- Q³ α-cristobalite SiO2(101) surface (4.9 SiOH nm⁻²), band of the Si-O stretch of OH bonded to Si (mixed with the bend of OH bonded to Si; motion of the slab's own bonds; the lower in wavenumber of 2 such; one mode per cell) at the reacting site after the step O-SiMe3* + SiH2Cl2 → O-SiH2Cl* + SiMe3Cl (earlier: SiMe3(NMe2) binds at O-H and loses NMe2 as HNMe2), in-plane cell area of 1.6 nm²: r²SCAN+rVV10 (remark: the product may have lower forms) d_avg of the bonds involved in the stretching mode 1.628 Å, bond-projected interatomic force constant in Cartesian coordinates 26.5 eV/Å², band composition (share of the assigned motion) 39 %
- hydroxylated monoclinic HfO2(-111), with 2.3 terminal OH and 2.3 bridging OH per nm², reaction O-Ti(OiPr)3* + H2O → O-Ti(OH)(OiPr)2* + iPrOH (co-reactant's ligand exchange; following O-H* + Ti(OiPr)4 → O-Ti(OiPr)3* + iPrOH; the grafted Ti is bonded to two O of the surface), 1.31 nm² cell: rev-vdW-DF2//r²SCAN+rVV10 (remark: not checked against measurements) adsorption energy prior to reaction, negative for binding -1.13 eV, overall reaction energy, from separated reactants to separated products 0.24 eV, ΔE_rxn from the separated reactants to the adsorbed products, prior to desorption 0.28 eV, desorption energy of the gaseous product -0.04 eV